Calculated properties

crystal, symmetry, functional, heat of formation [eV per atom], lab value
W18O49, P2/m, DFT (PBEsol), -2.21, formation enthalpy -13800 kJ/mol (monoclinic)
CaC₂, "I4/mmm, tetragonal", r2SCAN0, -0.14, formation enthalpy -62.7 kJ/mol (298 K)